Calculated properties

tetragonal Zn2CdHgSe4 (zinc cadmium mercury selenide) [P-42m] by Stillinger-Weber (force field) => shear modulus (Hill average) 25.67 GPa, Young's modulus (Hill average) 67.23 GPa, highest zone-centre vibration of the computed cell 311.9 cm⁻¹, energy of mixing from Zn3CdSe4 and CdHg3Se4 in the P-43m structure 8.174 meV/atom, Poisson's ratio (Hill average) 0.309, longitudinal speed of sound in a polycrystal 3.857 km/s